First-principles data

Task: estimate the LC-ωPBE + transition-state theory with a kT/h prefactor result for Si dangling-bond defect backed by Ge, O and Si, one each, near the interface of HfO2/SiO2 on Si0.5Ge0.5(001) strained to Si (0.7 Å into the Si0.5Ge0.5 from interface 1, the upper (001) face of Si0.5Ge0.5 against SiO2, total charge 0, reaction: Si• + NH3 → Si-NH2 + H) (remark: one path at one site in one model; the released atom ends up bonded, not free; more than one step, with one saddle converged; not checked against measurements).
Answer: log10(k_rev/s⁻¹) with zero-point energy correction at 125 °C -5.4 and log10(k_rev/s⁻¹) with zero-point energy correction at 400 °C 2.3